When As2Fe6Si (#189) is calculated with GGA-PBE, the largest site-resolved magnetic moment is 2.20 μB, the magnetization is 1.17 T, the absolute DOS spin polarization at EF is 72 % and the energetic preference for ferromagnetism over the lowest-lying alternative ordering is 69.6 meV per magnetic atom.